Calculated properties

RPBE on rescaled r²SCAN geometries run on trigonal Pt₂Al₃ (P3̄m1, No. 164) (remark: not checked against measurements) finished: bulk ballistic conductance per unit area along [12̄10] at room temperature = 0.474 ×10¹⁵ S/m²
PBEsol on rescaled r²SCAN geometries run on AuAl2 (Fm-3m) (remark: not checked against measurements) finished: bulk ballistic conductance per unit area along [110] at room temperature = 0.717 ×10¹⁵ S/m²
r²SCAN run on cubic Al₂Sc (Fd3̄m, No. 227) (remark: not checked against measurements) finished: bulk ballistic conductance per unit area along [12̄1] at room temperature = 0.547 ×10¹⁵ S/m²